Computed values

Crystal  Case  Method  Remark  Length of the Hf–H bond [Å]  Distance from Hf to its nearest bonded N neighbour [Å]  d_max(Hf–N) [Å]  Length of the shortest bond from hafnium to surface oxygen [Å]  Length of the longest bond from hafnium to surface oxygen [Å]  Height along the surface normal, measured from the adsorbate-free slab's topmost heavy atom [Å]
hydroxylated (-111) face of monoclinic-phase HfO2 bearing 2.3 terminal and 2.3 bridging OH groups per square nanometer  Hf atom (in C6H17HfN2; bonded to H and 2 N, and to 2 O of the surface) of the adsorbed product of the step O-Hf(NEtMe)3* → O-HfH(NEtMe)2* + MeN=CHMe (earlier: Hf(NEtMe)4 binds at O-H and loses NEtMe as HNEtMe), θ = 0.76 nm⁻²  r²SCAN+rVV10  the product may have lower forms  1.95  2.06  2.17  1.90  2.14  0.7